Relaxed structures from a DFT study of Mg on Al's site next to Si on Al's site in Al2O3 (R-3c)

They can include metastable forms, forms that only their symmetry keeps from distorting, and reference structures, such as a clean host or a free molecule. Many lattices were held, and may come from another functional. Learned potentials proposed many of the starting structures, and made any amorphous part.

A supercell with the defect (74 Al, 1 Mg, 114 O and 1 Si atoms, charge +1, net moment 1 μB), relaxed in HSE06:
190
Lattice="4.7596 10.9917 -4.3321 7.1393 -9.6178 -4.3321 -11.8989 -1.374 -4.3321" pbc="T T T"
Al 0.001 0.004 -11.069
Al -0.001 -2.746 -10.582
Al -2.415 1.338 -10.576
Al 2.386 1.373 -10.589
O -3.108 -5.379 -9.756
O -3.109 -2.858 -9.752
O 4.031 -1.264 -9.752
O 1.454 0.002 -9.751
O 6.215 -0.011 -9.758
O -0.741 1.272 -9.753
O 4.04 1.263 -9.752
O -0.917 4.099 -9.781
O -0.924 -4.121 -9.747
O 1.651 -2.855 -9.75
O -0.725 -1.267 -9.732
O -3.315 -0.013 -9.728
O -3.112 2.872 -9.734
O 1.652 2.855 -9.749
O -3.127 5.398 -9.731
Al -4.759 -5.487 -8.918
Al 0.003 -5.495 -8.901
Al -2.38 -1.381 -8.898
Al 2.381 -1.371 -8.908
Al 7.134 -1.375 -8.911
Al -4.772 2.745 -8.903
Al 0.011 2.729 -8.894
Al 4.767 2.753 -8.902
Al -2.377 6.875 -8.899
Al -4.668 -8.241 -8.49
Al -2.374 -4.123 -8.427
Al 2.377 -4.117 -8.424
Al -4.762 -0.003 -8.416
Al -0.003 -0.012 -8.42
Al 4.759 0.002 -8.426
Al 9.522 0.014 -8.364
Al -2.403 4.101 -8.39
Al 2.381 4.118 -8.429
Al -4.762 8.241 -8.423
O -3.823 -9.611 -7.582
O -1.633 -8.36 -7.578
O -4.014 -6.753 -7.598
O 0.734 -6.759 -7.573
O -6.222 -5.475 -7.574
O -1.455 -5.493 -7.576
O 3.299 -5.486 -7.596
O -4.028 -4.233 -7.588
O 0.724 -4.229 -7.576
O 5.491 -4.237 -7.579
O -6.409 -2.632 -7.578
O -1.652 -2.638 -7.575
O 3.11 -2.632 -7.584
O 7.875 -2.627 -7.602
O -3.838 -1.378 -7.573
O 0.924 -1.374 -7.579
O 5.684 -1.373 -7.588
O 10.437 -1.375 -7.586
O -6.407 -0.115 -7.574
O -1.653 -0.113 -7.575
O 3.109 -0.109 -7.589
O 7.864 -0.104 -7.588
O -4.034 1.485 -7.576
O 0.722 1.479 -7.578
O 5.488 1.488 -7.583
O -6.22 2.748 -7.581
O -1.457 2.741 -7.572
O 3.301 2.753 -7.582
O -4.042 4.01 -7.571
O 0.724 4.005 -7.592
O 5.49 4.014 -7.581
O -6.416 5.611 -7.582
O -1.648 5.591 -7.596
O 3.109 5.635 -7.59
O -3.836 6.87 -7.581
O 0.93 6.854 -7.591
O -6.424 8.135 -7.595
O -1.638 8.123 -7.582
O -4.026 9.724 -7.583
O 10.257 1.472 -7.534
O 8.061 2.78 -7.527
O -6.295 -8.227 -7.428
Al -2.368 -6.876 -6.743
Al -7.198 -6.766 -6.685
Al 2.384 -6.847 -6.725
Al -4.759 -2.751 -6.745
Al 0.002 -2.743 -6.74
Al 4.761 -2.744 -6.743
Al 9.516 -2.75 -6.738
Al -7.138 1.373 -6.74
Al -2.389 1.367 -6.734
Al 2.383 1.373 -6.745
Al 7.128 1.387 -6.73
Al -4.765 5.501 -6.734
Al -0.004 5.484 -6.742
Al 4.764 5.493 -6.741
Al -2.382 9.603 -6.739
Al 2.351 -9.622 -6.267
Al -4.745 -5.489 -6.288
Al 4.753 -5.482 -6.254
Al -7.131 -1.376 -6.257
Al -2.381 -1.379 -6.257
Al 2.386 -1.376 -6.264
Al 7.137 -1.368 -6.259
Al -9.502 2.757 -6.264
Al -4.763 2.753 -6.254
Al 4.757 2.752 -6.257
Al 2.378 6.834 -6.259
Al -2.382 6.866 -6.254
Al 7.106 6.89 -6.254
Al -0.006 -5.487 -6.25
Al -0.006 2.737 -6.246
O 4.006 -9.9 -5.505
O 1.67 8.345 -5.464
O 1.667 -8.139 -5.405
O 6.525 -8.106 -5.436
O -0.924 -6.866 -5.411
O 3.792 -6.775 -5.415
O -3.113 -5.618 -5.424
O 1.623 -5.589 -5.404
O 6.412 -5.61 -5.403
O -5.484 -4.021 -5.418
O -0.745 -3.993 -5.391
O 4.029 -3.99 -5.415
O -3.299 -2.76 -5.417
O -8.057 -2.749 -5.415
O 1.451 -2.739 -5.413
O 6.22 -2.744 -5.422
O -10.235 -1.489 -5.418
O -5.473 -1.493 -5.399
O -0.733 -1.48 -5.406
O 4.034 -1.477 -5.417
O -7.85 0.108 -5.412
O -3.111 0.104 -5.407
O 1.661 0.108 -5.425
O 6.407 0.113 -5.417
O -10.389 1.385 -5.425
O -5.677 1.377 -5.412
O -0.931 1.354 -5.39
O 3.837 1.378 -5.418
O -7.857 2.639 -5.416
O -3.111 2.628 -5.412
O 1.647 2.632 -5.418
O 6.399 2.635 -5.403
O -5.491 4.239 -5.414
O -0.733 4.226 -5.414
O 4.025 4.239 -5.421
O -3.3 5.496 -5.42
O 1.454 5.483 -5.421
O 6.21 5.501 -5.413
O -0.725 6.753 -5.424
O 4.024 6.761 -5.419
O 6.395 8.367 -5.413
O 3.789 9.615 -5.449
Mg 4.743 -8.308 -4.7
Al -2.402 -4.139 -4.594
Al 2.374 -4.114 -4.579
Al -9.491 -0.008 -4.575
Al -4.758 0.01 -4.591
Al 0.026 -0.01 -4.592
Al 4.76 0.006 -4.575
Al -2.388 4.118 -4.57
Al 2.379 4.114 -4.574
Al 4.751 8.234 -4.566
Al 2.4 -6.866 -4.085
Al -4.751 -2.769 -4.101
Al -0.004 -2.732 -4.091
Al 4.754 -2.734 -4.098
Al -7.126 1.378 -4.09
Al -2.393 1.364 -4.084
Al 2.386 1.373 -4.1
Al -0.002 5.492 -4.093
Al 4.757 5.494 -4.09
O -6.19 -0.025 -3.256
O 3.303 0.005 -3.25
O 0.712 1.244 -3.277
O 3.111 2.858 -3.256
O 0.921 4.119 -3.252
O 3.107 5.385 -3.253
O 3.1 -5.364 -3.237
O 0.906 -4.105 -3.24
O 3.102 -2.852 -3.246
O -1.681 -2.764 -3.197
O -3.943 -1.314 -3.232
O 0.723 -1.252 -3.247
O -1.536 -0.074 -3.182
O -4.032 1.249 -3.235
O -1.658 2.844 -3.242
Si -2.405 -1.395 -2.352
Al 2.387 -1.366 -2.408
Al 0.005 2.74 -2.426
Al 0.023 0.009 -1.923
